Calculated properties

| crystal | system | method | remark | core-level Ga 2p binding-energy shift (relative to its element's mean in the defect-free film) [eV] |
|---|---|---|---|---|
| InGaZnO4 in a low-density amorphous state at 5.24 g/cm³ | Ga atom (neighbours O at 1.83, 1.84 and 1.87 Å; H at 1.65 Å; nearest metal Zn at 3.10 Å; 1.65 Å from the defect) at an O vacancy holding one H (charge +1; as H on metal; the missing O was bonded to 1 Ga and 2 Zn; nearest metals Ga at 1.9 Å, Zn at 2.1 Å, Zn at 2.2 Å, Zn at 3.0 Å and Ga at 3.0 Å) | HSE06 ΔSCF on r²SCAN geometries | not checked against measurements; a learned potential made the glass; includes a lasting rearrangement of the glass; without the cell's charged background, about 0.2 eV higher per unit of positive charge | 0.42 |